DFT results

- near-interface oxygen vacancy in a-La2O3/a-SiO2, a-SiO2 side, 4.6 Å from interface 2, site with 2 Si nearest neighbors: r2SCAN (remark: one site in one model; one charge is only metastable; the defect moves or rebonds away from this site; includes a wider rearrangement of the stack; not converged with the cell's size; an unsure charge correction; the same calculation in HSE06 missed its lab check) E(+2/+1) − E_V, with E_V of amorphous La2O3 6.14 eV